Crystal  Symmetry  System  Method  Remark  Result
Fe2Pd3Au  P4/mmm  (110) surface, 3.9 Å film  PBEsol  -  density of states within about 0.2 eV of the Fermi energy 0.918 states/eV per atom; degree of spin polarisation around E_F -63.80 %; largest local magnetic moment (spin contribution) 3.164 Bohr magnetons
CaCrO3  Pnma  -  HSE06  not the ground state; doubtful  computed electronic band gap 1.53 eV
trigonal ordered Rb0.5K0.5CdAs  P-3m1, trigonal  neutral rubidium vacancy (VRb), cell size N_atoms = 24  r2SCAN  -  avg. 1NN radial relaxation around the defect (+ outward, − inward) -0.003 Å; max. displacement of host atoms 0.111 Å
tetragonal VW8  I4/mmm, tetragonal  (110) slab, film 13.3 angstroms in thickness  r2SCAN  -  work function Φ 4.83 eV
tetragonal ordered PbSe0.5Te0.5  I4_1/amd, tetragonal  (100) slab, film 15.7 angstroms in thickness  SCAN  -  IP 4.60 eV
orthorhombic ordered Cd0.5Zn0.5Se0.5Te0.5  I2_12_12_1, orthorhombic  mercury on the zinc site (HgZn), 1 out of 8  MGGAC  -  computed widest DOS gap near the Fermi level E_F 1.720 eV; computed gap between the highest occupied and lowest unoccupied levels 1.720 eV
rhombohedral NiGaSnSiO6  R3, rhombohedral  -  PET-OMat-S (machine-learned potential)  doubtful: the cell and its end members may not have kept one structure  enthalpy of mixing ΔH_mix from the R3 end members NiGaSi2O6 and NiGaSn2O6 46.02 meV per atom
orthorhombic AlGeTe3  Cmc2_1, orthorhombic  2D slab, 1-layer slab  rev-vdW-DF2  -  work function Φ 5.26 eV
fluorite-type AuIn2  -  yttrium on the indium site (YIn), 1 out of 16  HSE06  -  density of states within about 0.4 eV of the Fermi energy 0.306 states/eV per atom
triclinic Si2Te2I  P-1, triclinic  germanium on the silicon site (GeSi) (next to 1 Si and 3 Te), 1 out of 12  DD-r2SCANH  -  computed widest DOS gap near the Fermi level E_F 2.036 eV; computed gap between the highest occupied and lowest unoccupied levels 2.036 eV
monoclinic PbCO2Cl  C2/m, monoclinic  phosphorus on the carbon site (PC), 1 out of 8  GW (G0W0 from r2SCAN)  doubtful: the cell's symmetry or starting geometry may have kept it from a lower structure  computed widest DOS gap near the Fermi level E_F 2.340 eV; computed gap between the highest occupied and lowest unoccupied levels 2.282 eV
cubic potassium copper fluoride  -  neutral fluorine vacancy (VF), cell size N_atoms = 40  rMS-RPBEl  -  density of states within about 0.4 eV of the Fermi energy 0.327 states/eV per atom